Calculated properties

r2SCAN meta-GGA run on Ru3Si (space group Pmma) finished: mass per unit volume = 10.60 g/cm3, E_compound − E_competing phases = 38 meV atom⁻¹, cohesion energy = 6.18 eV atom⁻¹, total DOS at the Fermi energy = 0.46 per eV per atom
r²SCAN+rVV10 run on PdAg₂S (space group Cmcm), (110) slab finished: E_vac − EF = 4.19 eV
r2SCAN meta-GGA run on Al2O3 (space group P2/m), (001) surface finished: surface energy σ = 0.80 J m-2; vs observed: Al2O3 (phase not stated): mean surface energy 0.905 J/m² (face)
r2SCAN meta-GGA run on Ba₂WPN₅ (space group Pmc2₁) finished: volume = 18.2 Å^3/atom
r2SCAN meta-GGA run on MgBeH4 (space group Pnma) finished: enthalpy of formation = -0.15 eV atom⁻¹
r2SCAN meta-GGA run on SrHf₂CoP₄ (space group R3m) finished: net magnetic moment μ = 0.00 μB per atom
r2SCAN meta-GGA run on Ag₂HfO₃ (space group P31m) finished: enthalpy of formation = -1.92 eV atom⁻¹
r²SCAN+U run on CoTi₂O₄ (space group I4₁/a) finished: B0 = 175 GPa
r²SCAN+U run on Mg₄CoFe₁₀O₂₀ (space group C2/c) finished: B0 = 182 GPa
DFT (PBEsol) run on La₂Ru₃Ge (space group R3̄m), (101̄4) slab finished: surface energy σ = 1.49 J m-2
r2SCAN meta-GGA run on In₅Si₂ (space group C2/m) finished: volume = 25.3 Å^3/atom
r2SCAN meta-GGA run on CuPO₃ (space group Pma2) finished: volume = 15.4 Å^3/atom
r²SCAN+U+rVV10 run on Bi2Cu3O6 (space group R-3m) finished: shear modulus of elasticity = 19 GPa, Young's modulus = 55 GPa
the study of doping limits (r²SCAN, against HSE06's band edges) run on Cd3BeTe4 (space group I-42m) finished: Fermi-level limit for hole doping, measured upward from the top of the valence band = -0.41 eV, upper limit of the Fermi level under n-type doping, measured down from the CBM = 0.20 eV
r²SCAN+rVV10 run on Zn₃AlAs₃ (space group Cm) finished: enthalpy of formation = -0.26 eV atom⁻¹
r²SCAN+rVV10 run on Ir₂OS₃ (space group Pbca) finished: mass per unit volume = 9.27 g/cm3, E_compound − E_competing phases = 86 meV atom⁻¹, cohesion energy = 5.12 eV atom⁻¹
r²SCAN+rVV10 run on YCu3Sb3 (space group P63/m) finished: enthalpy of formation = -0.35 eV atom⁻¹
r²SCAN+rVV10 run on Mn2VS3 (space group Pbcm) finished: largest atomic magnetic moment = 4.20 μ_B, μ_0M_s = 0.00 T, min(E_non-FM) − EFM = -244 meV per magnetic atom
r²SCAN+rVV10 run on CrHfNSe2 (space group P21/m) finished: calculated band-gap energy = 0.33 eV
r²SCAN+rVV10 run on CoAl₂Se₄ (space group P4̄2c) finished: largest atomic magnetic moment = 2.37 μ_B, μ_0M_s = 0.00 T, min(E_non-FM) − EFM = -10 meV per magnetic atom
r2SCAN meta-GGA run on Ir₂FeAl (space group Fm3̄m) finished: net magnetic moment μ = 1.14 μB per atom
PBEsol+DMFT at 600 K with a fixed double counting run on Mg₃Co₃In₄ (space group Im3̄m), double counting: fixed, bands: pbesol, kelvin: 600 finished: magnetic-ion character at the poorer band edge in DMFT, set to 0 if gapless or if a wide band determines the gap = 0.00 %
r²SCAN+U run on Cr(BF₄)F₂ (space group R3m) (remark: the magnetic order is undecided) finished: largest atomic magnetic moment = 2.40 μ_B, μ_0M_s = 0.11 T, min(E_non-FM) − EFM = -5 meV per magnetic atom
DFT (PBEsol) run on Ti₂VGa (space group Cmcm), (010) slab finished: E_vac − EF = 4.81 eV
r2SCAN meta-GGA run on Li6Ta3Cl13 (space group Fm-3m) finished: enthalpy of formation = -1.74 eV atom⁻¹
r²SCAN+rVV10 run on SrMo₂O₄ (space group P1̄) finished: net magnetic moment μ = 0.00 μB per atom
r2SCAN meta-GGA run on Fe4PS7 (space group R3) finished: calculated band-gap energy = 0.40 eV
r2SCAN meta-GGA run on TiIn₂Sn (space group Cmce) finished: largest atomic magnetic moment = 0.64 μ_B, μ_0M_s = 0.00 T, absolute DOS spin polarization at EF = 0.00 %, min(E_non-FM) − EFM = -13 meV per magnetic atom
r2SCAN meta-GGA run on Si₂OF₆ (space group R3̄) finished: shear modulus of elasticity = 6 GPa, Young's modulus = 14 GPa
DFT (PBEsol) run on Co₅AlSi₂ (space group Immm) finished: B0 = 224 GPa
r²SCAN+rVV10 run on NbMoMn₃P₅ (space group P6̄m2) finished: largest atomic magnetic moment = 2.81 μ_B, μ_0M_s = 0.00 T, absolute DOS spin polarization at EF = 0.00 %, min(E_non-FM) − EFM = -50 meV per magnetic atom
r2SCAN meta-GGA run on SrSc2SiO6 (space group Pnma) finished: calculated smallest valence-to-conduction band separation at the same k-point = 4.46 eV